Simulation summary

| Crystal | System | Theory | Remark | Result |
|---|---|---|---|---|
| bare CoSi2(111), ending in a Si-Co-Si trilayer | C atom (in CO; bonded to O, and to Co of the surface) of reacted W(CO)6 (split into C5O5W (on Co and Si) and CO (on Co)), coverage 0.91 per nm² | PBEsol ΔSCF on r²SCAN+rVV10 geometries | its lab check passed, but had no case like this; other products may be lower | C 1s XPS peak position on a Fermi-referenced binding-energy scale calibrated with one measured line 286.04 eV |
| dehydrated amorphous SiO2 with strained, exposed Si sites and 1.4 free OH/nm² | C atom (in C2H5S; bonded to 2 H, C and S) of reacted EtSH (split into C2H5S (on Si) and H (on O)), coverage 0.69 per nm² | r²SCAN ΔSCF on r²SCAN+rVV10 geometries | its lab check passed, but had no case like this; one small patch, and a learned potential made the glass; the surface is metastable, as it has a lower form; other products may be lower | EB(C 1s) (adsorbate-free surface E_vac = 0, calibrated to one experimental line) 290.85 eV |
| β-Si3N4(0001) (6.0 NH2/nm², 6.0 NH/nm²) | C atom (bonded to 2 H, C and Zn; one of 2 alike) of intact adsorbed ZnEt2, coverage 0.67 per nm² | r²SCAN ΔSCF on r²SCAN+rVV10 geometries | its lab check passed, but had no case like this | EB(C 1s) (adsorbate-free surface E_vac = 0, calibrated to one experimental line) 287.23 eV |
| adsorbate-free Ru(0001) | C atom (in C4H12N2Si; bonded to 3 H and N; one of 4 alike) of reacted SiH2(NMe2)2 (split into C4H13N2Si (on Ru) and H (on Ru)), coverage 0.99 per nm² | r²SCAN ΔSCF on r²SCAN+rVV10 geometries | its lab check passed, but had no case like this; other products may be lower; the hole is probably overscreened in this small cell; a charge-transfer final state, so the main line may lie higher | C 1s XPS peak position on a Fermi-referenced binding-energy scale calibrated with one measured line 285.71 eV |
| pristine p(2×2)-reconstructed Si(100) with buckled dimers | C atom (bonded to H and 2 C) of intact adsorbed hexafluoroacetylacetone (enol), coverage 0.85 per nm² | r²SCAN ΔSCF on r²SCAN+rVV10 geometries | its lab check passed, but had no case like this; less sure, as electrons probably drifted into a level that the hole pulls down | EB(C 1s) (adsorbate-free surface E_vac = 0, calibrated to one experimental line) 289.71 eV |
| bare TiN(100) | C atom (bonded to 3 H and N; one of 6 alike) of intact adsorbed HfCp(NMe2)3, coverage 0.86 per nm² | r²SCAN ΔSCF on r²SCAN+rVV10 geometries | its lab check passed, but had no case like this; the hole is probably overscreened in this small cell | C 1s XPS peak position on a Fermi-referenced binding-energy scale calibrated with one measured line 286.35 eV |
| Ir(111) slab with a p(2×2) array of O adatoms in threefold fcc positions (¼ monolayer) | C atom (in C3H9Si; bonded to 3 H and Si; one of 3 alike) of reacted SiHMe3 (split into C3H9Si (on O) and H (on O)), coverage 0.98 per nm² | RPBE ΔSCF on r²SCAN+rVV10 geometries | its lab check passed, but had no case like this; other products may be lower | C 1s XPS peak position on a Fermi-referenced binding-energy scale calibrated with one measured line 283.62 eV |
| F/a-HfO2 at 6.7 F atoms nm⁻² | C atom (in C2H3O2; bonded to 2 O and C) of reacted acetic acid (split into C2H3O2 (on Hf) and H (on O)), coverage 0.84 per nm² | HSE06 ΔSCF on r²SCAN+rVV10 geometries | its lab check passed, but had no case like this; one small patch, and a learned potential made the glass; the surface is metastable, as it has a lower form; other products may be lower; less sure, as electrons probably drifted into a level that the hole pulls down | EB(C 1s) (adsorbate-free surface E_vac = 0, calibrated to one experimental line) 295.04 eV |
| pristine (10-10)-oriented slab of wurtzite-phase ZnO | C atom (in C4H12HfN2; bonded to 3 H and N; C-N 1.47 Å; one of 3 alike) of the adsorbed product of the step Hf(NMe2)3* → Hf(NMe2)2* + NMe2* (earlier: Hf(NMe2)4 dissociates at its bond to NMe2), coverage 0.75 per nm² | r²SCAN ΔSCF on r²SCAN+rVV10 geometries | its lab check passed, but had no case like this; the product may have lower forms | EB(C 1s) (adsorbate-free surface E_vac = 0, calibrated to one experimental line) 290.66 eV |
| bare Mo(110) | C atom (bonded to 3 H and Ga, and to Mo of the surface; one of 3 alike) of intact adsorbed GaMe3, coverage 0.89 per nm² | RPBE ΔSCF on r²SCAN+rVV10 geometries | its lab check passed, but had no case like this; at best metastable, as a reacted form is lower | C 1s XPS peak position on a Fermi-referenced binding-energy scale calibrated with one measured line 283.62 eV |
| clean α-Al2O3(0001) slab | C atom (bonded to O and Co; one of 2 alike) of intact adsorbed CoCp(CO)2, coverage 0.73 per nm² | r²SCAN ΔSCF on r²SCAN+rVV10 geometries | its lab check passed, but had no case like this; less sure, as electrons probably drifted into a level that the hole pulls down | EB(C 1s) (adsorbate-free surface E_vac = 0, calibrated to one experimental line) 293.29 eV |
| pristine AlN (10-10) facet | C atom (in C3H9Si; bonded to 3 H and Si, and to Al of the surface) of the adsorbed product of the step SiMe3(NMe2) → SiMe3* + NMe2*, coverage 1.08 per nm² | r²SCAN ΔSCF on r²SCAN+rVV10 geometries | its lab check passed, but had no case like this; the product may have lower forms | EB(C 1s) (adsorbate-free surface E_vac = 0, calibrated to one experimental line) 289.70 eV |